Simulation summary

| compound | space group | method | result |
|---|---|---|---|
| triclinic C15H17N3O3 | P-1, #2 | r2SCAN+rVV10 | me* at 7° from the (100) plane normal 18 m₀; electron effective mass at 15° from the b axis 36 m₀ |
| orthorhombic La6Au2Al | Immm, #71 | r²SCAN | calculated band gap Eg 0.00 eV |